DFT results

## AsPd6 [P4/mmm]
r²SCAN results
Pd 4d orbital occupancy per atom: 9.3
band center ε_4d − EF of occupied Pd states: -2.67 eV
As 4s orbital occupancy per atom: 1.6
band center ε_4s − EF of occupied As states: -12.43 eV
As 4p orbital occupancy per atom: 3.3
band center ε_4p − EF of occupied As states: -5.31 eV